First-principles data

Ti3Sn7O20 (Cmmm) by r2SCAN -> bulk modulus K 213 GPa
Ga3Au2 (P6_3/mmc) by r2SCAN -> bulk modulus K 97 GPa
AlHg2CuTe4 (I-4) by r²SCAN+rVV10 -> bulk modulus K 50 GPa
Hf7N8 (P-1) by r2SCAN -> bulk modulus K 250 GPa
CoFe2Mn6 (Amm2) by r2SCAN -> bulk modulus K 95 GPa
SrAuGa (P213) by r2SCAN -> bulk modulus K 56 GPa
Cu2PbO2 (C2/c) by r2SCAN -> bulk modulus K 59 GPa
Mg3TeSe2 (Cc) by r2SCAN -> bulk modulus K 45 GPa
ordered CdSe0.75S0.25 (Pmn2_1) by r²SCAN+rVV10 -> bulk modulus K 56 GPa
SnIr2Sb (Pmc2_1) by r²SCAN+rVV10 -> bulk modulus K 158 GPa
HfCrB4 (Cmmm) by PBEsol -> bulk modulus K 273 GPa
Pb3Zr5O (P6_3/mcm) by r2SCAN -> bulk modulus K 119 GPa
Fe10OF19 (Amm2) by r²SCAN+U -> bulk modulus K 113 GPa
Co2Fe3 (I4/mmm) by r2SCAN -> bulk modulus K 196 GPa
Y2CaGe4O12 (Cmme) by r²SCAN+rVV10 -> bulk modulus K 127 GPa
MoCa3N4 (Pmn2_1) by r2SCAN -> bulk modulus K 88 GPa
Pt2Fe (I4/mmm) by r2SCAN -> bulk modulus K 234 GPa
PbMgAc (I4/mmm) by PBEsol -> bulk modulus K 45 GPa
CuHf4Si3 (Pmm2) by r2SCAN -> bulk modulus K 156 GPa
In2ZnAg2S5 (Cm) by r2SCAN -> bulk modulus K 62 GPa
CaMnC (P4/nmm) by r2SCAN -> bulk modulus K 71 GPa
MoPb3O6 (C2/c) by r²SCAN+rVV10 -> bulk modulus K 24 GPa
ordered In0.5Ga0.5N (Pna2_1) by r2SCAN -> bulk modulus K 166 GPa
FeAlSi (Cmce) by r2SCAN -> bulk modulus K 111 GPa
CrP2O7 (P21) by r²SCAN+U -> bulk modulus K 70 GPa
4H-BaMnO3 (P63/mmc) by r²SCAN+U -> bulk modulus K 132 GPa
NiMn3 (P6_3/mmc) by r2SCAN -> bulk modulus K 114 GPa
Heusler InPd2Sc (Fm-3m) by PBEsol -> bulk modulus K 137 GPa
TaSe4 (C2/c) by r²SCAN+rVV10 -> bulk modulus K 33 GPa
Pt3Ru (P4/nmm) by r2SCAN -> bulk modulus K 286 GPa
Sr3Na (Pm-3m) by r2SCAN -> bulk modulus K 11 GPa
Al3ZnMg2 (P6_3/mmc) by r2SCAN -> bulk modulus K 69 GPa